When Ba3GeN (space group C2/m) is calculated with r²SCAN+rVV10 shifted to the HSE06 gap, the theoretical E_onset − E_g is 0.24 eV, the direct-transition absorption onset at α = 10 × 10⁴ cm⁻¹ is 1.00 eV, the α_dir(589 nm) is 30 per μm and the maximum theoretical PV efficiency for a 0.5-micrometer-thick absorber (direct absorption only) is 8.5 %.
When AmH₃O₃ (space group P6₃/m) is calculated with r2SCAN, the energy above the ground-state hull is 0.0 meV/atom, the cohesive energy per atom is 4.39 eV per atom, the theoretical density is 7.34 g/cm^3 and the SOC-corrected formation energy is -1.866 eV per atom. Experimentally, it has a formation enthalpy of -1366.8 kJ/mol (hexagonal, powder, 298.15 K, recalculated with revised Am metal dissolution enthalpy, solution calorimetry).
When C₇H₆N₄S (space group P-1) is calculated with r²SCAN+rVV10, the Bader partial charge averaged over C sites is 0.41 e, the Bader partial charge averaged over H sites is 0.06 e, the Bader partial charge averaged over N sites is -1.05 e and the Bader partial charge averaged over S sites is 0.92 e.
When La₂NiS₅Zr (space group Cmc2₁) is calculated with r2SCAN, the nearest-neighbour bond length d(Ni–S) is 2.21 Å, the nearest-neighbour bond length d(Zr–S) is 2.46 Å and the nearest-neighbour bond length d(La–S) is 2.86 Å.